Computed values

crystal	symmetry	functional	formation enthalpy [eV per atom]
B3 H12 N2 Rb1	P2_1/c, No. 14	r2SCAN	-0.4
Cu2 Ge1 Pt2	R-3m, No. 166	r2SCAN	-0.2